We ran BEEF-vdW on Ca₃Ag₂ (R3̄) and found that its formation enthalpy is -0.31 eV/atom. When PuB6O12 (R-3) is calculated with r2SCAN+rVV10, the formation enthalpy is -2.47 eV/atom. We ran DFT-r2SCAN on K2MoTe2 (Cmce) and found that its formation enthalpy is -0.75 eV/atom. We ran r2SCAN+rVV10 on In₂SnS₄ (Pnma) and found that its formation enthalpy is -0.69 eV/atom. When scrutinyite (lead(IV) oxide) is calculated with DFT-r2SCAN, the formation enthalpy is -0.96 eV/atom. Experimentally, PbO2 (Pbcn) has a formation enthalpy of -265.8 kJ/mol (α, 298 K). When Rb₄La₄Ta₆ReSbO₂₈ (Cm) is calculated with r2SCANh, the formation enthalpy is -2.97 eV/atom. When copper(I) hexafluoroantimonate (CuSbF₆) (Ia3̄) is calculated with DFT-r2SCAN, the formation enthalpy is -2.13 eV/atom. We ran DFT-HSE06 on NaMgAl₃N₄ (P1̄) and found that its formation enthalpy is -1.15 eV/atom.